1. Cs<sub>2</sub>Tl<sub>2</sub>BrCl<sub>5</sub> (space group I4mm), uniaxial strain ε = -2.4% along [100]: PET-OMAD-S (machine-learned potential) volume 34.3 Å³ per atom